DFT results

Crystal & System & Method & Remark & Result \\
\hline
suspended 6-cation-layer-thick TiO₂ membrane cut parallel to the (101) plane of anatase (I41/amd) & 2×1 cell, bare, doped with 1 Al for Ti and 1 interstitial H per 39 Å² cell, dopants in the second cation layer & r²SCAN on r²SCAN+rVV10 geometries & not checked against measurements & solution energy (taking up corundum and H2O and giving off rutile TiO2) 0.031 eV per Al; Δ(E_vac,near − E_vac,far) on doping (faces near to and far from the dopants) -0.12 eV \\
free-standing (010) slab of polar orthorhombic (Pca21) HfO₂ with 6 cation layers & polar axis c, 2×1 cell, bare, doped with 2 Al for Hf and 1 O vacancy per 53 Å² cell, dopants in the middle layers & PBEsol on r²SCAN+rVV10 geometries & not checked against measurements; the doped film is only metastable & Al incorporation energy with corundum as the source and monoclinic HfO₂ as the sink 0.599 eV per Al \\